Relaxed structures from a DFT study of Y on B's site at the coherent twin boundary on (111) in BP (F-43m); a rotation twin

They can include metastable forms, forms that only their symmetry keeps from distorting, and reference structures, such as a clean host or a free molecule. Many lattices were held, and may come from another functional. Learned potentials proposed many of the starting structures, and made any amorphous part.

A periodic cell with the fault and a point defect at one site (167 B, 168 P and 1 Y atoms), relaxed in r2SCAN:
336
Lattice="9.6139 -5.5506 0 0 11.1011 0 0 0 36.678" pbc="T T T"
P 8.013 -2.777 1.931
P 0.001 -0.001 1.931
P 3.207 -0.002 1.931
P 6.413 -0.002 1.926
P 1.604 2.774 1.931
P 4.81 2.773 1.929
P 8.017 2.775 1.923
P 0.002 5.547 1.927
P 3.207 5.544 1.924
P 6.411 5.549 1.927
P 1.605 8.323 1.927
P 4.809 8.323 1.924
B 6.41 -3.701 2.581
B 1.604 -0.926 2.583
B 4.812 -0.928 2.578
B 8.013 -0.927 2.582
B 0.003 1.848 2.587
B 3.205 1.848 2.584
B 6.418 1.851 2.574
B 1.604 4.623 2.583
B 4.811 4.622 2.579
B 8.013 4.624 2.581
B 0.004 7.396 2.577
B 3.207 7.392 2.572
P 6.407 -3.699 4.541
P 4.815 -0.929 4.536
P 8.012 -0.926 4.544
P 3.212 1.852 4.548
P 6.425 1.854 4.529
P 1.604 4.624 4.545
P 4.813 4.623 4.539
P 8.012 4.624 4.542
P 0.004 7.394 4.535
P 3.208 7.385 4.528
P 1.604 10.167 4.545
P 0 1.85 4.552
B 6.412 -1.852 5.207
B 9.613 -1.848 5.199
B 1.608 0.919 5.204
B 4.829 0.932 5.169
B 8.019 0.924 5.193
B 3.211 3.705 5.196
B 6.413 3.699 5.201
B 9.612 3.689 5.188
B 1.605 6.473 5.198
B 4.81 6.47 5.193
B 8.005 6.477 5.193
B 3.211 9.229 5.167
P 4.852 0.941 7.113
P 9.6 3.68 7.141
P 7.991 6.48 7.148
P 3.217 9.209 7.111
P 6.412 -1.851 7.175
P 9.609 -1.839 7.158
P 1.607 0.926 7.182
P 8.024 0.924 7.155
P 3.211 3.717 7.153
P 6.413 3.7 7.168
P 1.605 6.475 7.164
P 4.81 6.465 7.155
B 3.285 -0.043 7.723
B 8.016 -2.776 7.826
B 6.437 0.006 7.828
B 1.608 2.833 7.821
B 4.804 2.78 7.813
B 8.007 2.761 7.828
B 6.398 5.548 7.83
B 9.552 5.513 7.799
B 0.002 5.56 7.829
B 3.21 5.562 7.828
B 1.599 8.331 7.806
B 4.815 8.301 7.827
P 4.036 -0.458 9.453
P 9.164 5.353 9.697
P 8.006 -2.764 9.813
P 6.487 0.013 9.829
P 9.595 0.052 9.822
P 7.98 2.727 9.823
P 4.796 2.79 9.799
P 1.584 3.108 9.764
P 3.216 5.603 9.82
P 6.333 5.551 9.826
P 1.592 8.338 9.794
P 4.836 8.258 9.826
Y 1.864 0.623 9.979
B 6.418 -1.851 10.482
B 9.56 -1.769 10.489
B 8.031 0.93 10.495
B 4.893 0.954 10.481
B 9.558 3.636 10.482
B 6.4 3.7 10.475
B 3.235 3.785 10.482
B 1.598 6.49 10.476
B 4.79 6.459 10.495
B 7.878 6.504 10.495
B 3.237 9.177 10.477
P 3.201 -1.839 12.441
P 6.411 -1.847 12.443
P 9.602 -1.834 12.447
P 4.8 0.931 12.44
P 8.01 0.932 12.45
P 3.202 3.715 12.446
P 6.397 3.703 12.439
P 9.603 3.704 12.447
P 1.596 6.49 12.44
P 4.799 6.478 12.45
P 7.992 6.485 12.448
P 1.59 0.94 12.574
B 6.397 -3.694 13.107
B 9.586 -3.681 13.118
B 4.806 -0.919 13.09
B 8.005 -0.915 13.106
B 3.212 1.868 13.127
B 6.403 1.855 13.097
B 9.607 1.858 13.106
B 1.596 4.638 13.093
B 4.8 4.632 13.107
B 7.999 4.631 13.093
B 3.198 7.409 13.097
B 1.594 10.17 13.129
P 6.401 -3.692 15.068
P 9.591 -3.685 15.072
P 4.801 -0.918 15.057
P 8.004 -0.918 15.067
P 3.215 1.867 15.077
P 6.403 1.857 15.063
P 9.61 1.856 15.067
P 1.597 4.634 15.058
P 4.803 4.631 15.067
P 8.004 4.631 15.058
P 3.198 7.408 15.063
P 1.596 10.163 15.078
B 9.606 -5.545 15.713
B 4.799 -2.767 15.715
B 7.998 -2.765 15.73
B 3.2 0.006 15.713
B 6.402 0.007 15.715
B 9.608 0.006 15.716
B 1.596 2.784 15.712
B 4.809 2.786 15.733
B 8.006 2.782 15.714
B 3.199 5.557 15.714
B 6.404 5.558 15.717
B 1.597 8.323 15.734
P 9.607 -5.545 17.675
P 4.801 -2.768 17.678
P 8.002 -2.767 17.685
P 3.2 0.006 17.675
P 6.403 0.006 17.677
P 9.61 0.005 17.678
P 1.596 2.782 17.675
P 4.807 2.784 17.686
P 8.007 2.782 17.677
P 3.199 5.556 17.677
P 6.405 5.556 17.678
P 1.598 8.326 17.687
B 8.006 -4.619 18.332
B 3.199 -1.844 18.332
B 6.401 -1.843 18.335
B 9.608 -1.844 18.332
B 1.597 0.931 18.327
B 4.802 0.931 18.332
B 8.006 0.931 18.329
B 3.2 3.706 18.33
B 6.407 3.708 18.336
B 9.609 3.706 18.331
B 1.598 6.478 18.336
B 4.802 6.482 18.329
P 8.007 -4.621 20.292
P 3.2 -1.844 20.292
P 6.403 -1.844 20.293
P 9.609 -1.845 20.292
P 1.598 0.93 20.289
P 4.802 0.93 20.292
P 8.007 0.93 20.29
P 3.199 3.706 20.291
P 6.407 3.707 20.294
P 9.609 3.706 20.291
P 1.598 6.479 20.294
P 4.802 6.481 20.29
B 6.404 -3.695 20.944
B 9.609 -3.695 20.943
B 1.598 -0.92 20.944
B 4.802 -0.92 20.946
B 8.007 -0.92 20.944
B 3.2 1.855 20.943
B 6.405 1.855 20.944
B 9.609 1.855 20.944
B 1.598 4.629 20.946
B 4.802 4.631 20.944
B 8.008 4.631 20.947
B 3.2 7.406 20.944
P 6.405 -3.696 22.904
P 9.61 -3.696 22.904
P 1.598 -0.92 22.904
P 4.802 -0.92 22.905
P 8.007 -0.92 22.904
P 3.2 1.855 22.904
P 6.405 1.855 22.904
P 9.609 1.855 22.904
P 1.598 4.629 22.905
P 4.803 4.63 22.904
P 8.008 4.63 22.905
P 3.201 7.405 22.904
B 9.61 -5.546 23.558
B 4.803 -2.771 23.557
B 8.007 -2.771 23.556
B 3.2 0.005 23.557
B 6.405 0.004 23.557
B 9.61 0.004 23.557
B 1.598 2.779 23.557
B 4.803 2.78 23.556
B 8.007 2.78 23.557
B 3.2 5.555 23.557
B 6.405 5.555 23.557
B 1.598 8.33 23.556
P 9.611 -5.547 25.516
P 4.803 -2.772 25.516
P 8.008 -2.772 25.515
P 3.201 0.003 25.516
P 6.406 0.003 25.516
P 9.61 0.003 25.516
P 1.599 2.778 25.516
P 4.803 2.779 25.515
P 8.008 2.779 25.516
P 3.201 5.554 25.516
P 6.406 5.554 25.516
P 1.599 8.329 25.515
B 8.008 -4.622 26.17
B 3.201 -1.847 26.17
B 6.406 -1.847 26.17
B 9.61 -1.847 26.17
B 1.599 0.928 26.17
B 4.803 0.928 26.17
B 8.008 0.928 26.17
B 3.201 3.703 26.17
B 6.406 3.703 26.17
B 9.61 3.704 26.17
B 1.599 6.479 26.17
B 4.803 6.479 26.17
P 8.009 -4.624 28.153
P 3.202 -1.848 28.153
P 6.407 -1.848 28.153
P 9.611 -1.848 28.153
P 1.6 0.927 28.154
P 4.804 0.927 28.153
P 8.009 0.927 28.153
P 3.202 3.702 28.153
P 6.406 3.702 28.153
P 9.611 3.702 28.153
P 1.6 6.478 28.153
P 4.804 6.477 28.153
B 9.611 -5.549 28.811
B 4.804 -2.774 28.811
B 8.009 -2.773 28.811
B 3.202 0.002 28.811
B 6.407 0.002 28.811
B 9.611 0.002 28.811
B 1.6 2.777 28.811
B 4.804 2.777 28.811
B 8.009 2.777 28.811
B 3.202 5.552 28.811
B 6.407 5.552 28.811
B 1.6 8.328 28.811
P 9.612 -5.55 30.768
P 4.805 -2.775 30.768
P 8.01 -2.775 30.768
P 3.203 0 30.768
P 6.408 0 30.768
P 9.612 0 30.768
P 1.601 2.776 30.768
P 4.805 2.776 30.768
P 8.01 2.776 30.768
P 3.203 5.551 30.768
P 6.408 5.551 30.768
P 1.601 8.326 30.768
B 6.408 -3.7 31.42
B 9.613 -3.7 31.421
B 1.601 -0.925 31.42
B 4.806 -0.925 31.42
B 8.01 -0.925 31.42
B 3.203 1.85 31.42
B 6.408 1.85 31.42
B 9.613 1.851 31.42
B 1.601 4.626 31.421
B 4.805 4.626 31.42
B 8.01 4.626 31.421
B 3.203 7.401 31.42
P 1.602 -0.925 33.38
P 4.807 -0.926 33.38
P 8.012 -0.926 33.38
P 0 1.849 33.38
P 3.204 1.849 33.38
P 6.409 1.849 33.38
P 1.602 4.625 33.38
P 4.806 4.625 33.38
P 8.011 4.625 33.38
P 0 7.4 33.38
P 3.204 7.4 33.38
P 6.409 7.4 33.38
B 8.012 -4.626 34.033
B 3.205 -1.851 34.033
B 6.41 -1.851 34.033
B 1.602 0.924 34.034
B 4.807 0.924 34.033
B 8.012 0.924 34.033
B 0 3.699 34.033
B 3.204 3.699 34.032
B 6.409 3.7 34.033
B 1.602 6.475 34.033
B 4.807 6.475 34.033
B 0 9.251 34.032
P 8.013 -4.627 35.993
P 3.205 -1.851 35.993
P 6.411 -1.852 35.993
P 1.603 0.923 35.994
P 4.808 0.923 35.993
P 8.013 0.924 35.992
P 0.001 3.698 35.993
P 3.205 3.697 35.992
P 6.41 3.699 35.993
P 1.603 6.474 35.993
P 4.807 6.473 35.992
P 0.002 9.25 35.992
B 8.013 -2.778 36.648
B 0.001 -0.001 36.647
B 3.206 -0.002 36.647
B 6.411 -0.002 36.644
B 1.603 2.773 36.647
B 4.807 2.773 36.646
B 8.014 2.775 36.643
B 0.001 5.548 36.645
B 3.205 5.547 36.643
B 6.41 5.549 36.646
B 1.604 8.325 36.645
B 4.808 8.324 36.644

A periodic cell with the fault and a point defect at one site (167 B, 168 P and 1 Y atoms), relaxed in r2SCAN:
336
Lattice="9.6139 -5.5506 0 0 11.1011 0 0 0 36.678" pbc="T T T"
P 4.82 -2.77 1.917
P 8.024 -2.767 1.92
P 0.013 0.008 1.92
P 3.217 0.007 1.919
P 6.42 0.009 1.912
P 1.614 2.783 1.919
P 4.821 2.784 1.916
P 8.028 2.785 1.915
P 0.011 5.559 1.917
P 3.218 5.555 1.912
P 6.425 5.56 1.916
P 1.616 8.333 1.919
B 6.423 -3.692 2.573
B 1.614 -0.917 2.573
B 4.821 -0.919 2.567
B 8.019 -0.914 2.565
B 0.013 1.857 2.574
B 3.218 1.859 2.569
B 6.428 1.861 2.562
B 1.614 4.635 2.567
B 4.825 4.635 2.563
B 8.026 4.634 2.573
B 0.015 7.409 2.571
B 3.218 7.402 2.565
P 6.425 -3.69 4.534
P 1.615 -0.917 4.534
P 4.823 -0.92 4.525
P 8.015 -0.909 4.521
P 0.014 1.859 4.536
P 3.223 1.862 4.527
P 6.434 1.865 4.517
P 1.614 4.638 4.525
P 4.83 4.639 4.519
P 8.028 4.636 4.535
P 0.018 7.411 4.532
P 3.221 7.397 4.521
B 8.025 -4.615 5.192
B 6.422 -1.841 5.193
B 9.612 -1.83 5.161
B 1.624 0.937 5.193
B 4.838 0.941 5.155
B 8.03 0.94 5.182
B 3.23 3.72 5.161
B 6.426 3.711 5.184
B 1.618 6.484 5.19
B 4.826 6.482 5.184
B 3.218 9.242 5.159
B 0.014 9.259 5.191
P 9.601 -1.814 7.106
P 4.849 0.94 7.099
P 8.032 0.945 7.145
P 3.228 3.735 7.108
P 6.427 3.712 7.149
P 4.83 6.48 7.148
P 3.22 9.228 7.104
P 8.026 -4.62 7.154
P 6.422 -1.842 7.162
P 1.605 0.94 7.163
P 1.617 6.486 7.158
P 0.01 9.264 7.153
B 3.255 -0.012 7.711
B 1.604 2.849 7.707
B 9.613 -5.549 7.815
B 4.822 -2.783 7.82
B 8.027 -2.768 7.809
B 6.443 0.015 7.808
B 4.815 2.784 7.781
B 8.024 2.787 7.816
B 0.006 5.573 7.815
B 3.229 5.569 7.809
B 6.426 5.556 7.817
B 1.613 8.338 7.808
P 3.894 -0.438 9.46
P 1.529 3.282 9.574
P 8.021 -2.777 9.801
P 0.02 -0.002 9.797
P 6.514 0.01 9.803
P 9.598 0.069 9.816
P 4.823 2.781 9.765
P 8.02 2.79 9.81
P 6.437 5.544 9.81
P 3.259 5.597 9.804
P 1.608 8.33 9.799
P 4.848 8.257 9.823
B 4.944 0.908 10.444
B 3.218 3.777 10.438
B 8.04 -4.631 10.47
B 6.431 -1.858 10.469
B 9.54 -1.753 10.477
B 8.048 0.976 10.479
Y 2.362 1.185 10.549
B 6.423 3.705 10.467
B 1.623 6.485 10.465
B 4.864 6.45 10.48
B 3.241 9.153 10.482
B 0.005 9.26 10.468
P 6.412 -1.866 12.433
P 9.599 -1.848 12.442
P 4.803 0.895 12.434
P 8.007 0.924 12.439
P 3.176 3.694 12.429
P 6.401 3.694 12.43
P 9.604 3.684 12.441
P 1.596 6.476 12.431
P 4.804 6.46 12.438
P 7.997 6.47 12.44
P 3.199 9.241 12.447
P 1.495 0.867 12.832
B 4.805 -0.948 13.094
B 7.999 -0.927 13.1
B 3.186 1.835 13.149
B 6.399 1.849 13.091
B 9.604 1.841 13.103
B 1.584 4.624 13.092
B 4.797 4.607 13.091
B 8.004 4.617 13.094
B 3.199 7.387 13.097
B 6.399 7.387 13.101
B 9.528 -3.673 13.185
B 1.582 10.091 13.193
P 9.56 -3.686 15.12
P 4.798 -0.938 15.062
P 7.997 -0.932 15.069
P 3.21 1.846 15.091
P 6.396 1.841 15.062
P 9.606 1.836 15.069
P 1.591 4.617 15.06
P 4.795 4.609 15.061
P 8 4.614 15.06
P 3.195 7.386 15.067
P 6.397 7.392 15.068
P 1.589 10.115 15.124
B 3.195 -0.02 15.724
B 6.397 -0.008 15.716
B 9.601 -0.012 15.719
B 1.586 2.77 15.723
B 4.804 2.768 15.737
B 8.002 2.764 15.714
B 3.195 5.537 15.715
B 6.397 5.539 15.714
B 9.596 5.537 15.73
B 4.795 8.313 15.718
B 7.975 -2.771 15.76
B 1.592 8.285 15.762
P 7.988 -2.777 17.704
P 3.197 -0.012 17.685
P 6.398 -0.008 17.681
P 9.605 -0.012 17.682
P 1.593 2.768 17.684
P 4.803 2.768 17.692
P 8.002 2.765 17.679
P 3.196 5.538 17.68
P 6.399 5.54 17.679
P 9.6 5.539 17.687
P 1.593 8.299 17.705
P 4.796 8.317 17.682
B 6.391 -1.854 18.347
B 9.602 -1.859 18.339
B 1.593 0.915 18.333
B 4.799 0.916 18.338
B 8.003 0.915 18.332
B 3.197 3.691 18.337
B 6.404 3.692 18.339
B 9.604 3.687 18.338
B 1.594 6.455 18.348
B 4.798 6.465 18.332
B 7.998 6.467 18.339
B 3.195 9.238 18.339
P 6.397 -1.855 20.302
P 9.607 -1.858 20.298
P 1.595 0.917 20.294
P 4.801 0.917 20.297
P 8.005 0.917 20.294
P 3.198 3.692 20.297
P 6.405 3.693 20.297
P 9.606 3.691 20.297
P 1.596 6.461 20.302
P 4.8 6.467 20.294
P 8.003 6.467 20.297
P 3.198 9.242 20.298
B 9.607 -3.709 20.947
B 8.004 -0.933 20.948
B 3.198 1.842 20.947
B 6.404 1.842 20.947
B 9.608 1.84 20.948
B 4.801 4.617 20.947
B 3.198 7.391 20.948
B 6.401 7.393 20.948
B 1.595 10.167 20.947
B 4.798 -0.932 20.953
B 1.596 4.614 20.953
B 8.005 4.617 20.951
P 9.61 -3.707 22.906
P 4.801 -0.931 22.91
P 8.007 -0.931 22.907
P 3.2 1.843 22.907
P 6.405 1.843 22.907
P 9.609 1.843 22.907
P 1.598 4.617 22.91
P 4.803 4.619 22.907
P 8.008 4.619 22.908
P 3.201 7.393 22.907
P 6.404 7.394 22.907
P 1.598 10.169 22.906
B 8.008 -2.782 23.558
B 3.2 -0.006 23.56
B 6.405 -0.006 23.559
B 9.61 -0.007 23.559
B 1.598 2.768 23.56
B 4.803 2.769 23.558
B 8.008 2.769 23.559
B 3.201 5.544 23.559
B 6.405 5.544 23.559
B 9.61 5.544 23.559
B 1.599 8.319 23.558
B 4.803 8.319 23.56
P 8.01 -2.78 25.516
P 3.202 -0.005 25.517
P 6.408 -0.005 25.517
P 9.612 -0.005 25.517
P 1.601 2.77 25.517
P 4.805 2.77 25.516
P 8.01 2.77 25.517
P 3.203 5.546 25.517
P 6.408 5.546 25.516
P 9.613 5.546 25.517
P 1.601 8.321 25.516
P 4.805 8.321 25.517
B 6.408 -1.855 26.169
B 9.613 -1.855 26.169
B 1.601 0.92 26.17
B 4.806 0.921 26.169
B 8.01 0.921 26.17
B 3.203 3.696 26.169
B 6.408 3.696 26.169
B 9.613 3.696 26.169
B 1.601 6.471 26.169
B 4.806 6.471 26.17
B 8.01 6.471 26.169
B 3.203 9.246 26.169
P 6.411 -1.853 28.151
P 1.604 0.923 28.152
P 4.808 0.923 28.151
P 8.013 0.923 28.152
P 0.001 3.698 28.152
P 3.206 3.698 28.152
P 6.411 3.698 28.151
P 1.604 6.473 28.152
P 4.808 6.473 28.152
P 8.013 6.473 28.151
P 0.001 9.249 28.151
P 3.206 9.249 28.151
B 4.809 -2.777 28.808
B 8.014 -2.777 28.808
B 0.002 -0.002 28.808
B 3.207 -0.002 28.808
B 6.411 -0.002 28.808
B 1.604 2.773 28.808
B 4.809 2.773 28.808
B 8.014 2.773 28.808
B 0.002 5.549 28.808
B 3.207 5.549 28.808
B 6.411 5.549 28.808
B 1.604 8.324 28.808
P 4.811 -2.775 30.764
P 8.016 -2.775 30.764
P 0.004 0 30.764
P 3.209 0 30.764
P 6.413 0 30.764
P 1.606 2.776 30.764
P 4.811 2.775 30.764
P 8.016 2.776 30.764
P 0.004 5.551 30.764
P 3.209 5.551 30.765
P 6.413 5.551 30.764
P 1.607 8.326 30.764
B 6.414 -3.7 31.415
B 1.607 -0.924 31.415
B 4.812 -0.925 31.416
B 8.016 -0.925 31.416
B 0.005 1.851 31.416
B 3.209 1.851 31.415
B 6.414 1.851 31.416
B 1.607 4.626 31.416
B 4.812 4.626 31.416
B 8.016 4.626 31.416
B 0.005 7.401 31.415
B 3.209 7.401 31.416
P 6.416 -3.698 33.374
P 1.61 -0.922 33.374
P 4.814 -0.922 33.374
P 8.019 -0.922 33.374
P 0.007 1.853 33.374
P 3.211 1.853 33.374
P 6.416 1.853 33.374
P 1.609 4.628 33.375
P 4.814 4.628 33.374
P 8.019 4.628 33.374
P 0.007 7.404 33.374
P 3.212 7.403 33.375
B 8.02 -4.622 34.026
B 3.212 -1.847 34.026
B 6.417 -1.847 34.026
B 1.61 0.928 34.026
B 4.814 0.928 34.025
B 8.019 0.928 34.025
B 0.007 3.704 34.026
B 3.212 3.703 34.025
B 6.417 3.704 34.026
B 1.61 6.479 34.026
B 4.815 6.479 34.026
B 0.008 9.254 34.025
P 8.022 -4.62 35.984
P 3.215 -1.845 35.985
P 6.419 -1.845 35.985
P 1.612 0.93 35.986
P 4.816 0.93 35.983
P 8.021 0.931 35.984
P 0.01 3.706 35.985
P 3.214 3.704 35.984
P 6.42 3.706 35.985
P 1.612 6.481 35.985
P 4.818 6.48 35.984
P 0.011 9.257 35.984
B 4.818 -2.771 36.636
B 8.022 -2.77 36.638
B 0.011 0.006 36.638
B 3.215 0.005 36.638
B 6.418 0.006 36.633
B 1.612 2.781 36.638
B 4.818 2.781 36.635
B 8.024 2.782 36.635
B 0.01 5.557 36.636
B 3.215 5.555 36.633
B 6.422 5.557 36.636
B 1.613 8.331 36.637

A periodic cell with the fault and a point defect at one site (167 B, 168 P and 1 Y atoms), relaxed in r2SCAN:
336
Lattice="9.6139 -5.5506 0 0 11.1011 0 0 0 36.678" pbc="T T T"
P 4.788 -2.739 1.885
P 8.007 -2.745 1.903
P 0.001 0.023 1.913
P 3.21 0.031 1.903
P 6.41 0.026 1.913
P 1.609 2.806 1.903
P 4.829 2.811 1.884
P 8.015 2.799 1.909
P 0.002 5.579 1.915
P 3.206 5.577 1.913
P 6.407 5.581 1.903
P 1.601 8.35 1.909
B 6.378 -3.655 2.514
B 3.239 1.896 2.514
B 1.608 -0.902 2.562
B 4.804 -0.897 2.561
B 8.013 -0.897 2.566
B 0.002 1.878 2.555
B 6.417 1.877 2.564
B 8.009 4.648 2.561
B 1.604 4.653 2.567
B 4.813 4.653 2.561
B 0.002 7.428 2.571
B 3.2 7.428 2.564
P 6.37 -3.653 4.45
P 3.246 1.898 4.45
P 1.608 -0.906 4.522
P 4.804 -0.897 4.528
P 8.011 -0.895 4.53
P 0.001 1.876 4.513
P 6.42 1.874 4.532
P 8.009 4.645 4.522
P 1.605 4.655 4.53
P 4.812 4.653 4.528
P 0.001 7.442 4.538
P 3.197 7.425 4.532
B 7.95 -4.58 5.056
B 1.666 0.971 5.056
B 3.207 -1.829 5.194
B 6.404 -1.821 5.174
B 4.821 0.951 5.181
B 8.022 0.953 5.196
B 0.002 3.721 5.171
B 3.213 3.73 5.174
B 6.41 3.721 5.194
B 1.594 6.504 5.196
B 4.796 6.501 5.181
B 0.001 9.291 5.214
P 2.048 1.078 6.921
P 7.569 6.628 6.921
P 6.382 -1.792 7.15
P 0.001 3.708 7.13
P 3.234 3.759 7.15
P 3.204 -1.849 7.165
P 4.882 0.938 7.165
P 8.034 0.945 7.166
P 6.412 3.702 7.165
P 1.583 6.496 7.166
P 4.735 6.489 7.164
P 0.001 9.332 7.192
B 4.802 -2.766 7.82
B 7.939 -2.722 7.778
B 3.334 -0.013 7.822
B 6.451 0.035 7.818
B 1.678 2.828 7.779
B 4.815 2.784 7.819
B 8.037 2.795 7.831
B 6.283 5.537 7.822
B 0.002 5.556 7.823
B 3.166 5.586 7.818
B 1.58 8.346 7.83
Y 0.001 0.826 8.197
P 7.998 -2.802 9.814
P 3.216 -0.026 9.819
P 6.415 -0.027 9.813
P 1.618 2.748 9.814
P 4.82 2.749 9.812
P 8.011 2.732 9.828
P 0.002 5.531 9.813
P 3.202 5.523 9.813
P 6.401 5.525 9.819
P 1.606 8.283 9.828
P 4.797 8.299 9.813
P 0.002 10.926 10.405
B 6.393 -1.883 10.481
B 4.813 0.899 10.485
B 8.008 0.888 10.489
B 0.001 3.677 10.463
B 3.224 3.667 10.481
B 6.415 3.672 10.485
B 1.609 6.438 10.49
B 4.804 6.449 10.485
B 3.202 9.223 10.484
B 1.638 0.89 10.565
B 7.979 6.441 10.565
B 0.002 9.06 10.62
P 0.002 3.667 12.44
P 6.41 3.67 12.45
P 3.207 9.221 12.45
P 6.406 -1.883 12.451
P 1.638 0.91 12.502
P 4.813 0.898 12.452
P 8.014 0.886 12.458
P 3.211 3.667 12.451
P 1.603 6.437 12.458
P 4.804 6.448 12.452
P 7.979 6.461 12.502
P 0.002 9.138 12.541
B 4.808 -0.953 13.102
B 8.011 -0.962 13.1
B 0.002 1.824 13.111
B 3.228 1.829 13.14
B 6.414 1.819 13.104
B 1.607 4.589 13.1
B 4.809 4.598 13.102
B 8.009 4.583 13.123
B 3.203 7.369 13.105
B 6.389 7.38 13.14
B 1.608 10.133 13.123
B 0.002 7.318 13.174
P 4.809 -0.953 15.067
P 8.014 -0.959 15.068
P 0.002 1.824 15.072
P 3.22 1.828 15.088
P 6.413 1.822 15.069
P 1.604 4.592 15.068
P 4.809 4.598 15.067
P 8.01 4.593 15.078
P 0.002 7.344 15.108
P 3.205 7.372 15.069
P 6.398 7.378 15.088
P 1.608 10.143 15.078
B 8.01 -2.804 15.725
B 3.21 -0.027 15.727
B 6.412 -0.029 15.719
B 1.607 2.747 15.725
B 8.013 2.741 15.731
B 4.816 2.752 15.732
B 0.002 5.504 15.743
B 3.206 5.522 15.719
B 6.408 5.523 15.727
B 1.604 8.291 15.731
B 4.801 8.302 15.732
B 0.002 11.072 15.721
P 8.013 -2.799 17.685
P 3.209 -0.024 17.685
P 6.412 -0.024 17.68
P 1.605 2.752 17.685
P 4.814 2.755 17.688
P 8.013 2.75 17.688
P 0.002 5.516 17.694
P 3.206 5.527 17.68
P 6.409 5.527 17.685
P 1.606 8.301 17.688
P 4.805 8.305 17.688
P 0.002 11.078 17.682
B 6.41 -1.872 18.335
B 1.605 0.902 18.334
B 4.811 0.903 18.335
B 8.014 0.9 18.337
B 0.002 3.672 18.343
B 3.208 3.678 18.335
B 6.413 3.679 18.341
B 1.604 6.45 18.337
B 4.807 6.454 18.335
B 8.013 6.453 18.334
B 0.002 9.228 18.335
B 3.205 9.23 18.34
P 6.411 -1.867 20.293
P 1.605 0.908 20.293
P 4.81 0.908 20.293
P 8.013 0.907 20.295
P 0.002 3.68 20.298
P 3.207 3.684 20.293
P 6.412 3.684 20.297
P 1.605 6.458 20.295
P 4.808 6.459 20.293
P 8.014 6.458 20.293
P 0.002 9.234 20.294
P 3.206 9.235 20.297
B 4.809 -0.941 20.945
B 8.013 -0.942 20.946
B 0.002 1.832 20.947
B 3.207 1.834 20.944
B 6.412 1.834 20.946
B 1.604 4.609 20.946
B 4.809 4.61 20.945
B 8.014 4.61 20.946
B 0.002 7.385 20.944
B 3.206 7.385 20.946
B 6.411 7.385 20.944
B 1.604 10.16 20.946
P 4.809 -0.935 22.903
P 8.013 -0.936 22.903
P 0.002 1.839 22.904
P 3.207 1.84 22.902
P 6.411 1.84 22.903
P 1.605 4.615 22.903
P 4.809 4.615 22.903
P 8.014 4.615 22.903
P 0.002 7.39 22.903
P 3.207 7.39 22.903
P 6.411 7.39 22.902
P 1.604 10.166 22.904
B 8.013 -2.785 23.554
B 3.207 -0.009 23.554
B 6.411 -0.009 23.554
B 1.604 2.766 23.554
B 4.809 2.766 23.554
B 8.013 2.766 23.554
B 0.002 5.541 23.554
B 3.206 5.541 23.554
B 6.411 5.541 23.554
B 1.604 8.317 23.554
B 4.809 8.317 23.554
B 0.002 11.092 23.555
P 8.013 -2.779 25.511
P 3.207 -0.004 25.511
P 6.411 -0.004 25.511
P 1.604 2.772 25.511
P 4.809 2.772 25.511
P 8.013 2.772 25.511
P 0.002 5.547 25.511
P 3.206 5.547 25.511
P 6.411 5.547 25.51
P 1.604 8.322 25.511
P 4.809 8.322 25.511
P 0.002 11.097 25.511
B 6.411 -1.853 26.163
B 1.604 0.923 26.163
B 4.809 0.923 26.163
B 8.013 0.922 26.163
B 0.002 3.698 26.163
B 3.206 3.698 26.163
B 6.411 3.698 26.163
B 1.604 6.473 26.163
B 4.809 6.473 26.163
B 8.013 6.473 26.163
B 0.002 9.248 26.163
B 3.206 9.248 26.163
P 8.013 -4.621 28.144
P 3.206 -1.846 28.144
P 6.411 -1.846 28.144
P 1.604 0.929 28.144
P 4.808 0.929 28.144
P 8.013 0.929 28.144
P 0.002 3.704 28.144
P 3.206 3.704 28.144
P 6.411 3.704 28.144
P 1.604 6.479 28.144
P 4.808 6.48 28.144
P 0.002 9.255 28.144
B 4.808 -2.77 28.801
B 8.013 -2.77 28.801
B 0.002 0.006 28.8
B 3.206 0.005 28.8
B 6.411 0.005 28.8
B 1.604 2.78 28.801
B 4.809 2.78 28.801
B 8.013 2.78 28.801
B 0.002 5.556 28.801
B 3.206 5.555 28.8
B 6.411 5.556 28.8
B 1.604 8.331 28.801
P 4.808 -2.765 30.756
P 8.013 -2.765 30.756
P 0.001 0.011 30.754
P 3.206 0.01 30.756
P 6.411 0.01 30.755
P 1.604 2.786 30.756
P 4.808 2.785 30.756
P 8.013 2.786 30.756
P 0.001 5.561 30.756
P 3.206 5.561 30.755
P 6.411 5.561 30.756
P 1.603 8.336 30.756
B 6.411 -3.689 31.407
B 1.602 -0.913 31.405
B 4.808 -0.914 31.406
B 8.013 -0.914 31.406
B 0.001 1.862 31.407
B 3.206 1.862 31.407
B 6.411 1.861 31.406
B 1.604 4.637 31.407
B 4.808 4.637 31.406
B 8.014 4.638 31.405
B 0.001 7.412 31.407
B 3.205 7.412 31.406
P 6.41 -3.684 33.366
P 1.602 -0.907 33.362
P 4.807 -0.909 33.363
P 8.012 -0.908 33.364
P 0.001 1.868 33.365
P 3.206 1.867 33.366
P 6.411 1.866 33.364
P 1.604 4.642 33.364
P 4.809 4.642 33.363
P 8.015 4.643 33.362
P 0.001 7.417 33.366
P 3.205 7.417 33.364
B 8.013 -4.608 34.017
B 3.202 -1.831 34.01
B 6.41 -1.832 34.015
B 1.603 0.943 34.017
B 4.809 0.942 34.015
B 8.013 0.942 34.017
B 0.001 3.719 34.016
B 3.206 3.719 34.015
B 6.414 3.719 34.01
B 1.603 6.493 34.017
B 4.807 6.493 34.015
B 0.001 9.269 34.016
P 8.013 -4.603 35.976
P 3.2 -1.826 35.965
P 6.408 -1.827 35.974
P 1.603 0.948 35.976
P 4.811 0.948 35.973
P 8.013 0.946 35.977
P 0.001 3.724 35.974
P 3.209 3.724 35.974
P 6.417 3.725 35.965
P 1.603 6.497 35.977
P 4.806 6.499 35.973
P 0.001 9.272 35.976
B 4.796 -2.746 36.612
B 8.013 -2.75 36.624
B 0.002 0.022 36.63
B 3.207 0.023 36.623
B 6.411 0.023 36.63
B 1.604 2.801 36.624
B 4.821 2.804 36.612
B 8.014 2.797 36.626
B 0.001 5.573 36.631
B 3.206 5.573 36.63
B 6.41 5.573 36.623
B 1.603 8.347 36.626
